Computed values

amorphous HfO2 surface with an OH density of 6.7 nm⁻², reaction O-[C3H9Si]* + ZrCl4 → O-ZrCl3* + [C3H9Si]Cl at a full inhibitor layer of (dimethylamino)trimethylsilane (bound by SiMe3(NMe2) + H* → SiC3H9* + C2H7N; 2.5 per nm²), lateral cell area 1.19 nm², under 10 Pa of gas
functional: transition-state theory on r²SCAN+rVV10
remark: not checked against measurements; one patch of a glass that a learned potential made; with estimated vibrations
log10 of the net rate per site in s⁻¹ at 150 °C, ignoring competing reactions: -2.4
log10 of the net rate per site in s⁻¹ at 250 °C, ignoring competing reactions: -2.1
log10 of the net rate per site in s⁻¹ at 350 °C, ignoring competing reactions: -2.0

amorphous SiO2 surface with an OH density of 4.1 nm⁻², reaction O-H* + Ru(EtCp)2 → O-Ru(EtCp)* + EtCpH (Ru(EtCp)2 = bis(ethylcyclopentadienyl)ruthenium) at a full inhibitor layer of (tert-butyl)(dimethylamino)dimethylsilane (bound by SiMe2(tBu)(NMe2) + H* → SiC6H15* + C2H7N; 2.1 per nm²), lateral cell area 1.45 nm², under 10 Pa of gas
functional: transition-state theory on optB88-vdW//r²SCAN+rVV10
remark: not checked against measurements; an unconfirmed saddle; one patch of a glass that a learned potential made; the separated products may be too high; the slab has a lower form; with estimated vibrations
log10 of the net rate per site in s⁻¹ at 150 °C, ignoring competing reactions: -18.0
log10 of the net rate per site in s⁻¹ at 250 °C, ignoring competing reactions: -15.2
log10 of the net rate per site in s⁻¹ at 350 °C, ignoring competing reactions: -13.2

amorphous TiO2 with 4.1 OH per nm², carrying the product of O-H* + Ru(chd)(CO)3 → O-Ru(CO)3(chd·H)*, reaction Ru(CO)3(chd·H)* + H2 → Ru(CO)2(chd·H)(H2)* + CO, lateral cell area 1.46 nm², under 10 Pa of gas
functional: transition-state theory on ωB97M-V//r²SCAN+rVV10
remark: not checked against measurements; a lower path may exist; one patch of a glass that a learned potential made; the ligand could probably leave far faster unaided; with estimated vibrations
log10 of the net rate per site in s⁻¹ at 150 °C, ignoring competing reactions: -13.3
log10 of the net rate per site in s⁻¹ at 250 °C, ignoring competing reactions: -10.1
log10 of the net rate per site in s⁻¹ at 350 °C, ignoring competing reactions: -7.9
log10 of the net rate per site in s⁻¹ at 450 °C, ignoring competing reactions: -6.4

bare W(110), reaction [C4H9S]* + W(CO)6 → [C4H9S]W(CO)5* + CO at a full inhibitor layer of butanethiol (bound by BuSH → C4H9S* + ½ H2; 6.1 per nm²), 1.48 nm² cell, gas at 10 Pa
functional: transition-state theory on rev-vdW-DF2//r²SCAN+rVV10
remark: not checked against measurements; a higher saddle may lie on the way; from a constrained structure, not a true saddle; other bonds change too; the true top may be higher; with estimated vibrations
log10 of the net rate per site in s⁻¹ at 150 °C, ignoring competing reactions: -42.6
log10 of the net rate per site in s⁻¹ at 250 °C, ignoring competing reactions: -35.3
log10 of the net rate per site in s⁻¹ at 350 °C, ignoring competing reactions: -30.2

hydroxylated wurtzite ZnO(0001) (5.6 bridging OH/nm²), reaction Hf(NEtMe)4 → Hf(NEtMe)3* + NEtMe* (with further changes of bonds; Hf(NEtMe)4 = tetrakis(ethylmethylamido)hafnium), lateral cell area 1.08 nm², under 10 Pa of gas
functional: transition-state theory on optB88-vdW//r²SCAN+rVV10
remark: r2SCAN+rVV10 missed its lab check on sticking probabilities; crowded by its periodic images; includes a rearrangement of the surface; other bonds change too; the polar slab has an unscreened field
log10 of the net rate per site in s⁻¹ at 150 °C, ignoring competing reactions: 4.1
log10 of the net rate per site in s⁻¹ at 250 °C, ignoring competing reactions: 4.0
log10 of the net rate per site in s⁻¹ at 350 °C, ignoring competing reactions: 4.0
log10 of the net rate per site in s⁻¹ at 450 °C, ignoring competing reactions: 3.9

bare Ru(0001), reaction HfCl4 → HfCl3* + Cl* at a full inhibitor layer of 1-octanethiol (bound by OctSH → C8H17S* + ½ H2; 5.7 per nm²), less one molecule per cell,, 1.57 nm² cell, gas at 10 Pa
functional: transition-state theory on r²SCAN+rVV10
remark: not checked against measurements; from a constrained structure, not a true saddle; the reference layer relaxed to a lower form; the top may be a constrained point on the way into the layer; with estimated vibrations
log10 of the net rate per site in s⁻¹ at 150 °C, ignoring competing reactions: -13.9
log10 of the net rate per site in s⁻¹ at 250 °C, ignoring competing reactions: -11.4
log10 of the net rate per site in s⁻¹ at 350 °C, ignoring competing reactions: -9.6

p(2×2) asymmetric-dimer structure of clean Ge(100), reaction Si3H8 → SiH(SiH3)2* + H*, lateral cell area 1.28 nm², under 10 Pa of gas
functional: transition-state theory on HSE06-D3(BJ)//r²SCAN+rVV10
remark: r2SCAN+rVV10 missed its lab check on sticking probabilities; a lower path may exist
log10 of the net rate per site in s⁻¹ at 150 °C, ignoring competing reactions: 4.0
log10 of the net rate per site in s⁻¹ at 250 °C, ignoring competing reactions: 3.2
log10 of the net rate per site in s⁻¹ at 350 °C, ignoring competing reactions: 2.6
log10 of the net rate per site in s⁻¹ at 450 °C, ignoring competing reactions: 2.0

w-CoO(0001) with a bridging OH density of 5.7 × 10¹⁴ cm⁻² (Co native oxide model), reaction O-H* + Mo(PhEt)2 → O-Mo(PhEt)(PhEt·H)* (Mo(PhEt)2 = bis(ethylbenzene)molybdenum), lateral cell area 1.40 nm², under 10 Pa of gas
functional: transition-state theory on rev-vdW-DF2//r²SCAN+rVV10
remark: this method missed its lab check on sticking probabilities; a lower path may exist; the product can fall back, so it assumes a further step that takes 1 s; this method nearly closes the oxide's gap; with estimated vibrations
log10 of the net rate per site in s⁻¹ at 150 °C, ignoring competing reactions: -15.8
log10 of the net rate per site in s⁻¹ at 250 °C, ignoring competing reactions: -15.6
log10 of the net rate per site in s⁻¹ at 350 °C, ignoring competing reactions: -15.4
log10 of the net rate per site in s⁻¹ at 450 °C, ignoring competing reactions: -15.2

amorphous Si2N2O with surface coverages of 1.7 nm⁻² for NH2, 3.4 nm⁻² for OH and 3.4 nm⁻² for NH, reaction O-H* + Hf(MeCp)2Me(OMe) → O-Hf(MeCp)2(OMe)* + CH4 (Hf(MeCp)2Me(OMe) = methoxo(methyl)bis(methylcyclopentadienyl)hafnium), lateral cell area 1.18 nm², under 10 Pa of gas
functional: transition-state theory on ωB97M-V//r²SCAN+rVV10
remark: r2SCAN+rVV10 missed its lab check on sticking probabilities; its edge-sharing tetrahedra may be unusually reactive; one patch of a glass that a learned potential made; the slab has a lower form; with estimated vibrations
log10 of the net rate per site in s⁻¹ at 150 °C, ignoring competing reactions: -1.7
log10 of the net rate per site in s⁻¹ at 250 °C, ignoring competing reactions: -2.2
log10 of the net rate per site in s⁻¹ at 350 °C, ignoring competing reactions: -2.6
log10 of the net rate per site in s⁻¹ at 450 °C, ignoring competing reactions: -2.8

bare TaN(100), cubic phase, distorted, reaction MoO2Cl2 → MoO2Cl* + Cl* at a full inhibitor layer of (dimethylamino)trimethylsilane (bound by SiMe3(NMe2) → SiC5H14N* + ½ H2; 1.9 per nm²), lateral cell area 1.54 nm², under 10 Pa of gas
functional: transition-state theory on r²SCAN+rVV10
remark: not checked against measurements; an unconfirmed saddle; its electronic state is in doubt; the ideal slab's distortion is peculiar to this cell; the product can fall back, so it assumes a further step that takes 1 s; with estimated vibrations
log10 of the net rate per site in s⁻¹ at 250 °C, ignoring competing reactions: 3.7
log10 of the net rate per site in s⁻¹ at 400 °C, ignoring competing reactions: 3.1
log10 of the net rate per site in s⁻¹ at 550 °C, ignoring competing reactions: 2.7

bare Co(0001), reaction Mo(NtBu)2(NMe2)2 → C12H29MoN4* + H* (by C-H scission; Mo(NtBu)2(NMe2)2 = bis(tert-butylimido)bis(dimethylamido)molybdenum), 1.47 nm² cell, gas at 10 Pa
functional: transition-state theory on optB88-vdW//r²SCAN+rVV10
remark: r2SCAN+rVV10 missed its lab check on sticking probabilities; assumes that the H is carried off; with estimated vibrations
log10 of the net rate per site in s⁻¹ at 150 °C, ignoring competing reactions: 4.1
log10 of the net rate per site in s⁻¹ at 250 °C, ignoring competing reactions: 4.1
log10 of the net rate per site in s⁻¹ at 350 °C, ignoring competing reactions: 4.1
log10 of the net rate per site in s⁻¹ at 450 °C, ignoring competing reactions: 4.0

clean amorphous Al2O3, reaction Mo(PhEt)2 → Mo(PhEt)* + PhEt (Mo(PhEt)2 = bis(ethylbenzene)molybdenum), lateral cell area 1.11 nm², under 10 Pa of gas
functional: transition-state theory on HSE06-D3(BJ)//r²SCAN+rVV10
remark: r2SCAN+rVV10 missed its lab check on sticking probabilities; a lower path may exist; crowded by its periodic images; from a constrained structure, not a true saddle; includes a rearrangement of the surface; one patch of a glass that a learned potential made; with estimated vibrations
log10 of the net rate per site in s⁻¹ at 150 °C, ignoring competing reactions: -4.1
log10 of the net rate per site in s⁻¹ at 250 °C, ignoring competing reactions: -1.2
log10 of the net rate per site in s⁻¹ at 350 °C, ignoring competing reactions: -0.2
log10 of the net rate per site in s⁻¹ at 450 °C, ignoring competing reactions: -0.6

Si0.5Ge0.5(100) carrying OH on the Si and H on the Ge of each dimer, alternately on either side of the row, reaction Ge-H* + MoCl5 → Ge-MoCl4* + HCl at a full inhibitor layer of (dimethylamino)trimethylsilane (bound by SiMe3(NMe2) + H* → SiC3H9* + C2H7N; 3.3 per nm²), lateral cell area 1.22 nm², under 10 Pa of gas
functional: transition-state theory on r²SCAN+rVV10
remark: not checked against measurements; an electron may have moved between the precursor and the surface; from a constrained structure, not a true saddle; one random arrangement of the alloy; the final products' energy is unknown; with estimated vibrations
log10 of the net rate per site in s⁻¹ at 250 °C, ignoring competing reactions: -32.1
log10 of the net rate per site in s⁻¹ at 400 °C, ignoring competing reactions: -25.0
log10 of the net rate per site in s⁻¹ at 550 °C, ignoring competing reactions: -20.4

bare Cu(111), reaction Ru(chd)(CO)3 → Ru(CO)3* + chd* (Ru(chd)(CO)3 = tricarbonyl(1,3-cyclohexadiene)ruthenium) at a full inhibitor layer of pyridine (bound by pyridine → C5H4N* + ½ H2; 4.7 per nm²), less one molecule per cell,, 1.48 nm² cell, gas at 10 Pa
functional: transition-state theory on optB88-vdW//r²SCAN+rVV10
remark: not checked against measurements; a by-product's leaving isn't counted; from a constrained structure, not a true saddle; the inhibitors move aside, over an unknown barrier; with estimated vibrations
log10 of the net rate per site in s⁻¹ at 150 °C, ignoring competing reactions: -25.0
log10 of the net rate per site in s⁻¹ at 250 °C, ignoring competing reactions: -20.3
log10 of the net rate per site in s⁻¹ at 350 °C, ignoring competing reactions: -17.0

TiN(111), with a full layer of O in the places of the next N, and H on one O in three, reaction O-[C6H11]* + HfCl4 → O-HfCl3* + [C6H11]Cl at a full inhibitor layer of 3-hexyne (bound by hexyne + H* → C6H11*; 3.1 per nm²), less one molecule per cell,, 1.62 nm² cell, gas at 10 Pa
functional: transition-state theory on rev-vdW-DF2//r²SCAN+rVV10
remark: not checked against measurements; from a constrained structure, not a true saddle; the final products' energy is unknown; with estimated vibrations
log10 of the net rate per site in s⁻¹ at 150 °C, ignoring competing reactions: -40.7
log10 of the net rate per site in s⁻¹ at 250 °C, ignoring competing reactions: -33.3
log10 of the net rate per site in s⁻¹ at 350 °C, ignoring competing reactions: -28.2

bare Mo(110), reaction AlCl3 → AlCl* + Cl* + Cl* (in which further bonds part too), 1.12 nm² cell, gas at 10 Pa
functional: transition-state theory on rev-vdW-DF2//r²SCAN+rVV10
remark: this method missed its lab check on sticking probabilities; other bonds change too; the saddle may be that of another motion; with estimated vibrations
log10 of the net rate per site in s⁻¹ at 150 °C, ignoring competing reactions: 4.3
log10 of the net rate per site in s⁻¹ at 250 °C, ignoring competing reactions: 4.3
log10 of the net rate per site in s⁻¹ at 350 °C, ignoring competing reactions: 4.3
log10 of the net rate per site in s⁻¹ at 450 °C, ignoring competing reactions: 4.2

amorphous MoO3 with 4.1 OH per nm² (a model of molybdenum's native oxide), reaction O-H* + Ru(PhEt)(Et-chd) → O-Ru(Et-chd)(PhEt·H)* (Ru(PhEt)(Et-chd) = (1-ethyl-1,4-cyclohexadiene)(ethylbenzene)ruthenium), 1.46 nm² cell, gas at 10 Pa
functional: transition-state theory on HSE06-D3(BJ)//r²SCAN+rVV10
remark: r2SCAN+rVV10 missed its lab check on sticking probabilities; a higher saddle may lie on the way; a lower path may exist; one patch of a glass that a learned potential made; the product can fall back, so it assumes a further step that takes 1 s; with estimated vibrations
log10 of the net rate per site in s⁻¹ at 150 °C, ignoring competing reactions: -9.9
log10 of the net rate per site in s⁻¹ at 250 °C, ignoring competing reactions: -8.1
log10 of the net rate per site in s⁻¹ at 350 °C, ignoring competing reactions: -6.9
log10 of the net rate per site in s⁻¹ at 450 °C, ignoring competing reactions: -7.0

non-crystalline RuO2 skin on Ru(0001) carrying 3.8 OH groups per nm² (native oxide of ruthenium, modelled), reaction Hf(NMe2)4 → C8H23HfN4* + H* (by C-H scission; Hf(NMe2)4 = tetrakis(dimethylamido)hafnium) at a full inhibitor layer of butanethiol (bound by BuSH + OH* → C4H9S* + H2O; 3.8 per nm²), less one molecule per cell,, lateral cell area 1.57 nm², under 10 Pa of gas
functional: transition-state theory on rev-vdW-DF2//r²SCAN+rVV10
remark: not checked against measurements; an unconfirmed saddle; its electronic state is in doubt; one patch of a glass that a learned potential made; the product can fall back, so it assumes a further step that takes 1 s; the reference layer relaxed to a lower form; with estimated vibrations
log10 of the net rate per site in s⁻¹ at 150 °C, ignoring competing reactions: -17.3
log10 of the net rate per site in s⁻¹ at 250 °C, ignoring competing reactions: -17.5
log10 of the net rate per site in s⁻¹ at 350 °C, ignoring competing reactions: -17.7

hydroxylated (0001) surface of hexagonal La2O3 with 10.0 OH groups per nm², reaction O-H* + Hf(NMe2)4 → O-Hf(NMe2)3* + HNMe2 (Hf(NMe2)4 = tetrakis(dimethylamido)hafnium) at a full inhibitor layer of aniline (bound by aniline + OH* → C6H6N* + H2O; 3.3 per nm²), lateral cell area 1.20 nm², under 10 Pa of gas
functional: transition-state theory on optB88-vdW//r²SCAN+rVV10
remark: not checked against measurements; a higher saddle may lie on the way; a product has no bond to the surface, and might desorb; a surface atom is drawn up, over an unknown barrier; an unconfirmed saddle; the separated products may be too high; the slab has a lower form; the surface has many forms, and lower ones may exist; with estimated vibrations
log10 of the net rate per site in s⁻¹ at 150 °C, ignoring competing reactions: -21.3
log10 of the net rate per site in s⁻¹ at 250 °C, ignoring competing reactions: -18.5
log10 of the net rate per site in s⁻¹ at 350 °C, ignoring competing reactions: -16.8

a-Si3N4 surface bearing 4.3 NH2 groups and 4.3 NH groups per nm², reaction [C4H10O3Si]H* + MoCl5 → [C4H10O3Si]MoCl4* + HCl at a full inhibitor layer of butyltrihydroxysilane (bound by Si(nBu)(OH)3 + NH2* → SiC4H11O3* + NH3; 3.4 per nm²), lateral cell area 1.16 nm², under 10 Pa of gas
functional: transition-state theory on HSE06-D3(BJ)//r²SCAN+rVV10
remark: not checked against measurements; from a constrained structure, not a true saddle; its edge-sharing tetrahedra may be unusually reactive; its electronic state is in doubt; one patch of a glass that a learned potential made; the slab has a lower form; with estimated vibrations
log10 of the net rate per site in s⁻¹ at 250 °C, ignoring competing reactions: -5.6
log10 of the net rate per site in s⁻¹ at 400 °C, ignoring competing reactions: -4.8
log10 of the net rate per site in s⁻¹ at 550 °C, ignoring competing reactions: -4.3

Si(100)-(2×1) with Cl-Si-Si-Cl surface dimers (one Cl per dimer atom), reaction Cl* + MoOCl4 → MoOCl5* (bound by one of its O in the place of that Cl), lateral cell area 1.18 nm², under 10 Pa of gas
functional: transition-state theory on HSE06-D3(BJ)//r²SCAN+rVV10
remark: r2SCAN+rVV10 missed its lab check on sticking probabilities; the product can fall back, so it assumes a further step that takes 1 s; with estimated vibrations
log10 of the net rate per site in s⁻¹ at 150 °C, ignoring competing reactions: -14.7
log10 of the net rate per site in s⁻¹ at 250 °C, ignoring competing reactions: -14.3
log10 of the net rate per site in s⁻¹ at 350 °C, ignoring competing reactions: -14.0
log10 of the net rate per site in s⁻¹ at 450 °C, ignoring competing reactions: -13.8

bare Pt(111), reaction [C4H7O]* + Ru(tmm)(CO)3 → [C4H7O]Ru(tmm)(CO)2* + CO (Ru(tmm)(CO)3 = tricarbonyl(trimethylenemethane)ruthenium) at a full inhibitor layer of butanal (bound by butanal → C4H7O* + ½ H2; 5.4 per nm²), 1.67 nm² cell, gas at 10 Pa
functional: transition-state theory on optB88-vdW//r²SCAN+rVV10
remark: not checked against measurements; from a constrained structure, not a true saddle; the final products' energy is unknown; the reference layer relaxed to a lower form; with estimated vibrations
log10 of the net rate per site in s⁻¹ at 150 °C, ignoring competing reactions: -48.2
log10 of the net rate per site in s⁻¹ at 250 °C, ignoring competing reactions: -39.3
log10 of the net rate per site in s⁻¹ at 350 °C, ignoring competing reactions: -33.3